Calculated properties

r²SCAN+U gives V4O3F9 [C2, #5] a CBM effective mass of 25.00 m₀.